We ran ωB97M-V//r²SCAN+rVV10 on the reaction Ru(tmm)(CO)3 → Ru(tmm)(CO)2* + CO (Ru(tmm)(CO)3 = tricarbonyl(trimethylenemethane)ruthenium) at a full inhibitor layer of butyltrihydroxysilane (bound by Si(nBu)(OH)3 + NH2* → SiC4H11O3* + NH3; 3.4 per nm²), less one molecule per cell, on amorphous Si₃N₄ surface with 4.3 NH₂ nm⁻² and 4.3 NH nm⁻² (1.16 nm² periodic slab model) (remark: not checked against measurements; its edge-sharing tetrahedra may be unusually reactive; one patch of a glass that a learned potential made; the reference layer relaxed to a lower form; the slab has a lower form) and found that its transition-state energy (relative to the separated reactants) is 1.20 eV, its activation barrier (from the adsorbed state) is 2.00 eV, its shift of the transition-state energy by the inhibitor (inhibited less uninhibited surface, each at its best site) is 0.35 eV, its reaction energy (from the separated reactants to the adsorbed products) is 0.69 eV and its reaction energy (from the separated reactants to the separated products) is 0.70 eV.

We ran DFT (LDA) on t-ZrO₂:Tb (P42/nmc) with 6.25% Tb on the cation sublattice and 1.56% charge-compensating V_O on the O sublattice (fully relaxed, single Zr₃₀Tb₂O₆₃ SQS) (remark: the same calculation in r2SCAN+rVV10 missed its lab check) and found that its mean static permittivity (at fixed strain) is 35.9, its lowest principal static permittivity (at fixed strain) is 23.8, its middle principal static permittivity (at fixed strain) is 39.8 and its highest principal static permittivity (at fixed strain) is 44.0.